Simulation summary

compound	symmetry	theory	remark	energy of mixing from AsTaO4 and SbTaO4 in the Pnna structure [meV/atom]
Sb3AsTa4O16	P2	HSE	doubtful: it includes the strain energy of another functional's geometry	-0.826